Simulation summary

| Compound | Symmetry | Case | Method | Result |
|---|---|---|---|---|
| Ag$_2$RbCs$_3$P$_2$ | Pm | V$_\text{P}$ (q = 0) center (9-fold site), cell size N$_{atoms}$ = 32 | r2SCAN | mean outward shift of the defect site's first shell of neighbours -0.049 Å; largest shift of a host atom 0.262 Å |
| VAg$_2$PO$_6$ | C2/m | Ta$_\text{V}$ center, substituted fraction x = 1/4 | DD-r²SCANH | calculated widest gap near the Fermi level 3.296 eV; calculated gap between filled and empty levels 3.296 eV |